Calculated properties

When interfacial sulfur impurity on silicon lattice sites, Y3Si5(0001) on Si(111) (0.65×10¹⁴ per cm²) is calculated with r²SCAN (remark: an idealized interface; this method failed its lab check), the impurity energy at the interface relative to the Si interior is -2.08 eV, the bulk-to-interface segregation energy ΔE_seg (Y3Si5 bulk reference) is 1.12 eV and the change in electron barrier height upon doping is 0.00 eV.